When InB5N6 [P-6m2] is calculated with optB88-vdW (remark: doubtful: it includes the strain energy of another functional's geometry), the formation energy per atom is 0.2 eV per atom.
We ran PET-MAD-S 1.6 (machine-learned potential) on ordered In<sub>0.25</sub>Ga<sub>0.75</sub>Sb [Pm, #6] and found that its formation energy per atom is -0.2 eV per atom.